At the PBE+D3(BJ) level, monoclinic Mo4S3Se4Te [Pm] ([010] axis strained uniaxially by -1%) shows a unit cell dimension a of 5.639 Å, a unit cell dimension b of 3.222 Å, a c-axis length of 12.64 Å, a ρ_calc of 6.675 g/cc, a mean nearest-neighbor separation of 2.467 Å and a shortest bond length from Se to its first coordination sphere of 2.520 Å.